Computed values

With GAM, we obtain for Ba2AuAs (space group Fm-3m, cubic) a lowest optical phonon at the zone centre (negative if imaginary) of 56.38 cm⁻¹.
Calculations on LiVF6 (space group C2/m, monoclinic) (-2.4% uniaxial strain along [001]) with r2SCAN+D3(BJ) yield a lowest optical phonon at the zone centre (negative if imaginary) of -49.92 cm⁻¹, a mean electronic relative permittivity of 2.515 and a long-wavelength refractive index (mean over directions) of 1.586.
With HSE06, we obtain for KAgTl2O2 (space group Cm, monoclinic) a lowest optical phonon at the zone centre (negative if imaginary) of 36.48 cm⁻¹.
Calculations on FeCuN (space group P4/nmm, tetragonal) (at 8 GPa) with SevenNet-l3i5 (machine-learned potential) yield a lowest optical phonon at the zone centre (negative if imaginary) of 69.12 cm⁻¹.